According to r2SCAN, hexagonal titanium sulfide Ti$_3$S$_4$ in #176 has a room-temperature resistivity of 70 uOhm cm.
According to PBEsol, tetragonal Co-Ni-Pt compound Co$_3$NiPt$_4$ in #139 has a room-temperature resistivity of 4 uOhm cm.
According to r2SCAN, Pr7Pt3 in P63mc has a room-temperature resistivity of 270 uOhm cm.
According to r2SCAN, cubic Ba-La-Rh compound BaLaRh$_4$ in #216 has a room-temperature resistivity of 37 uOhm cm.
According to r2SCAN, Ti6Pd7Al16 in Fm-3m has a room-temperature resistivity of 81 uOhm cm.
According to PBEsol + SOC, Ir2GaAl in P4/mmm has a room-temperature resistivity of 11 uOhm cm.
At the r2SCAN level, Hf4Al3 in P6/mmm shows a room-temperature resistivity of 21 uOhm cm.
At the r2SCAN level, hcp Al in #194 shows a room-temperature resistivity of 2 uOhm cm. In the lab, Al (Fm-3m) shows a resistivity of 2.65 μΩ cm (293 K).
At the PBEsol level, cubic Eu-Pt compound EuPt$_2$ in #227 shows a room-temperature resistivity of 23 uOhm cm.
At the PBEsol + SOC level, tetragonal Ta-Rh compound Ta$_8$Rh in #139 shows a room-temperature resistivity of 21 uOhm cm.
At the r2SCAN level, hcp Zn in #194 shows a room-temperature resistivity of 6 uOhm cm. In the lab, it shows a resistivity of 6.1 μΩ cm (293 K, commercial zinc, about 0.1% Pb).
At the r2SCAN level, tetragonal Y-Ti-Ni compound YTiNi in #129 shows a room-temperature resistivity of 49 uOhm cm.